r²SCAN gives Ga2 Ge1 Sr8 (space group C2/m, no. 12) a resistivity times mean free path along worst axis of 86.1 ×10⁻¹⁶ Ω m² and a spin polarisation of current of 81 %.
r²SCAN predicts that In3 Sn3 U2 (space group Pmmm, no. 47) has a resistivity times mean free path along worst axis of 15.0 ×10⁻¹⁶ Ω m².
r²SCAN+rVV10 gives Eu4 O1 Sb2 (space group I4/mmm, no. 139) a resistivity times mean free path along worst axis of 466 ×10⁻¹⁶ Ω m² and a spin polarisation of current of 100 %.
r²SCAN predicts that Ru3 Th7 (space group P6_3mc, no. 186) has a resistivity times mean free path along worst axis of 33.7 ×10⁻¹⁶ Ω m².
r²SCAN gives C2 Y1 (space group C2/m, no. 12) a resistivity times mean free path along worst axis of 89.3 ×10⁻¹⁶ Ω m².
r²SCAN gives Hf2 Rh3 Zn2 (space group C2/m, no. 12) a resistivity times mean free path along worst axis of 19.2 ×10⁻¹⁶ Ω m².
r²SCAN+rVV10 gives P1 Sr3 (space group R-3m, no. 166) a resistivity times mean free path along worst axis of 123 ×10⁻¹⁶ Ω m² and a spin polarisation of current of -25 %.
r²SCAN gives Ag9 In1 La2 Mg2 (space group C222, no. 21) a resistivity times mean free path along worst axis of 19.8 ×10⁻¹⁶ Ω m².
r²SCAN gives Ag3 Mg1 Zn8 (space group P3m1, no. 156) a resistivity times mean free path along worst axis of 19.4 ×10⁻¹⁶ Ω m².
r²SCAN predicts that Ge1 N1 Zr2 (space group P6_3/mmc, no. 194) has a resistivity times mean free path along worst axis of 26.4 ×10⁻¹⁶ Ω m².
r²SCAN predicts that LiAu5 (space group Cmmm) has a resistivity times mean free path along worst axis of 12.9 ×10⁻¹⁶ Ω m².
r²SCAN predicts that Mg1 Nb1 Pd6 (space group P4/mmm, no. 123) has a resistivity times mean free path along worst axis of 34.7 ×10⁻¹⁶ Ω m².